Calculated properties

Formula; Case; Functional; Remark; Log10 of the defect's own diffusion coefficient in cm²/s at 300 °C (across [-110])
the W adatom on Si/W-terminated C11b WSi2(110); ideal cut; r2SCAN + transition-state theory with r2SCAN vibrations; "this method missed its lab check on pure metals' adatoms; its lowest form is W on Si's site plus Si adatom; uses lower magnetic states in which it wasn't relaxed; this ideal face wouldn't be stable in equilibrium"; -22.5